{"compound": "NbRuSn", "space_group": "F-43m", "method": "r²SCAN", "total magnetic moment per atom [μB/atom]": 0.00}
{"compound": "Cu3Ga3Al", "space_group": "P-3m1", "method": "GGA-PBEsol", "total magnetic moment per atom [μB/atom]": 0.00}
{"compound": "LaNb3S6", "space_group": "P6322", "method": "r2SCAN+rVV10", "total magnetic moment per atom [μB/atom]": 0.00}
{"compound": "BeB2O4", "space_group": "I-4", "method": "r²SCAN", "total magnetic moment per atom [μB/atom]": 0.00}
{"compound": "ZnSc8Hf6N15", "space_group": "C2/m", "method": "r²SCAN", "total magnetic moment per atom [μB/atom]": 0.00}
{"compound": "Rb2MgI2Cl2", "space_group": "I4/mmm", "method": "r2SCAN+rVV10", "total magnetic moment per atom [μB/atom]": 0.00}
{"compound": "LaNiGa2", "space_group": "Cmmm", "method": "r²SCAN", "total magnetic moment per atom [μB/atom]": 0.00}
{"compound": "gold(I) sulfide (Au2S)", "space_group": "Pn-3m", "method": "r²SCAN", "total magnetic moment per atom [μB/atom]": 0.00}
{"compound": "Y4ScRu3", "space_group": "P4/mmm", "method": "r²SCAN", "remark": "the magnetic order is undecided", "total magnetic moment per atom [μB/atom]": 0.00}
{"compound": "Zr4Ni4Cu3In3Sn", "space_group": "R3m", "method": "HSE06", "total magnetic moment per atom [μB/atom]": 0.00}
{"compound": "MnFeNi6", "space_group": "I4/mmm", "method": "r²SCAN", "total magnetic moment per atom [μB/atom]": 1.36}
{"compound": "DyAgSe2", "space_group": "I41md", "method": "r2SCAN+rVV10", "remark": "4f moments left out", "total magnetic moment per atom [μB/atom]": 0.00}